First-principles data

Y15C19 (P4/mnc) | r²SCAN | average Bader charge of Y: 1.81 e | average Bader charge of C: -1.43 e
copper(I) chromite (C2/m) | r2SCAN+U | average Bader charge of Cu: 0.60 e | average Bader charge of Cr: 1.85 e | average Bader charge of O: -1.22 e
Ti8AlC4 (I4/m) | r²SCAN | average Bader charge of Ti: 1.30 e | average Bader charge of Al: -1.36 e | average Bader charge of C: -2.26 e
TlCaLaCl6 (P-31c) | r2SCAN+rVV10 | average Bader charge of Tl: 0.79 e | average Bader charge of Ca: 1.60 e | average Bader charge of La: 2.12 e | average Bader charge of Cl: -0.75 e
K2FeS2F (P-3m1) | r²SCAN | average Bader charge of K: 0.83 e | average Bader charge of Fe: 1.37 e | average Bader charge of S: -1.08 e | average Bader charge of F: -0.87 e
Co2Ni9Ir (P4/mmm) | r²SCAN | average Bader charge of Co: 0.23 e | average Bader charge of Ni: 0.01 e | average Bader charge of Ir: -0.55 e
Mn2GaS4 (Fd-3m) | r²SCAN | average Bader charge of Mn: 1.34 e | average Bader charge of Ga: 1.32 e | average Bader charge of S: -1.00 e
Cu2HgSnTe2S2 (Fmm2) | r2SCAN+rVV10 | average Bader charge of Cu: 0.39 e | average Bader charge of Hg: 0.33 e | average Bader charge of Sn: 1.12 e | average Bader charge of Te: -0.32 e | average Bader charge of S: -0.80 e
NaNpI6 (R-3) | r2SCAN+U | average Bader charge of Na: 0.87 e | average Bader charge of Np: 1.89 e | average Bader charge of I: -0.46 e
PuICl (P3m1) | r2SCAN+rVV10 | average Bader charge of Pu: 1.48 e | average Bader charge of I: -0.67 e | average Bader charge of Cl: -0.80 e
Mg2PdCu (P4/mmm) | r²SCAN | average Bader charge of Mg: 1.57 e | average Bader charge of Pd: -1.72 e | average Bader charge of Cu: -1.42 e
Y3Ag2Sn4 (C2/m) | r²SCAN | average Bader charge of Y: 1.60 e | average Bader charge of Ag: -0.58 e | average Bader charge of Sn: -0.91 e
Dy6FeSb2 (P-62m) | r2SCAN+rVV10 | average Bader charge of Dy: 1.07 e | average Bader charge of Fe: -2.42 e | average Bader charge of Sb: -2.00 e
Sr3Ag2Zn9 (Immm) | r²SCAN | average Bader charge of Sr: 1.32 e | average Bader charge of Ag: -0.52 e | average Bader charge of Zn: -0.33 e
Ti2RhPd2 (Cmcm) | r²SCAN | average Bader charge of Ti: 1.53 e | average Bader charge of Rh: -1.35 e | average Bader charge of Pd: -0.86 e
ScZn2Ga (Cmcm) | r²SCAN | average Bader charge of Sc: 1.53 e | average Bader charge of Zn: -0.38 e | average Bader charge of Ga: -0.76 e
BaIn2Bi (P4/mmm) | r2SCAN+rVV10 | average Bader charge of Ba: 1.12 e | average Bader charge of In: -0.15 e | average Bader charge of Bi: -0.82 e
Mg5In2Ga5 (C2/m) | r²SCAN | average Bader charge of Mg: 1.48 e | average Bader charge of In: -1.34 e | average Bader charge of Ga: -0.95 e
Dy2Co(SO4)2(TeO3)2 (P-1) | r2SCAN+U | average Bader charge of Dy: 2.32 e | average Bader charge of Co: 1.45 e | average Bader charge of Te: 2.41 e | average Bader charge of S: 4.10 e | average Bader charge of O: -1.36 e
trizinc divanadate (C2/c) | r²SCAN | average Bader charge of Zn: 1.41 e | average Bader charge of V: 2.28 e | average Bader charge of O: -1.10 e
CH4EuNaO7P2 (P2_1/c) | r2SCAN+rVV10 | average Bader charge of Na: 0.90 e | average Bader charge of Eu: 2.23 e | average Bader charge of H: 0.35 e | average Bader charge of C: -1.37 e | average Bader charge of P: 3.68 e | average Bader charge of O: -1.50 e
Ti4ZnGaN2 (P-6m2) | r²SCAN | average Bader charge of Ti: 1.45 e | average Bader charge of Zn: -0.96 e | average Bader charge of Ga: -1.00 e | average Bader charge of N: -1.91 e
V2MnB2 (Immm) | r²SCAN | average Bader charge of V: 1.11 e | average Bader charge of Mn: 0.00 e | average Bader charge of B: -1.11 e
SrPdPtGe2 (I-4m2) | r²SCAN | average Bader charge of Sr: 1.43 e | average Bader charge of Pd: -0.51 e | average Bader charge of Pt: -0.97 e | average Bader charge of Ge: 0.02 e